Calculations on Si-site Au in 4H-SiC in P63mc (4H polytype, charge -1, spin 1, on the hexagonal site of Si, about Cs symmetry, nucleus: Si with 4 C at 1.83 to 1.89 Å, 3.16 Å from the atom with the most spin, mean of 2 alike) with DD-PBE0 on HSE06 geometries (remark: the ground state is unsure; the isotropic part lacks core polarization) yield an isotropic part of the ²⁹Si hyperfine tensor of 8.09 MHz and a ²⁹Si anisotropic hyperfine parameter b (with A∥ = a + 2b) of 0.18 MHz.